Computed values

We ran PBEsol + transition-state theory with r2SCAN vibrations on Al6Re (space group Cmcm, #63) (0.2 at.% excess Al) (remark: the same calculation in r2SCAN missed its lab check on diffusion in compounds; a lower path may exist) and found that its activation energy for net-transport (not tracer) diffusion of Al along the b axis at 300 °C is 1.78 eV, its log₁₀ of the b-axis Al diffusivity for net mass transport (not the tracer diffusivity) in cm²/s at 100 °C is -26.6, its log₁₀ of the b-axis Al diffusivity for net mass transport (not the tracer diffusivity) in cm²/s at 300 °C is -18.2 and its log₁₀ of the b-axis Al diffusivity for net mass transport (not the tracer diffusivity) in cm²/s at 400 °C is -15.9.